First-principles data

compound, symmetry, functional, formation energy [eV per atom]
Ti2Al2C3O, P-3m1, r2SCAN, -1.08
Co6InN3, "Pmmm, no. 47", r2SCAN, 0.15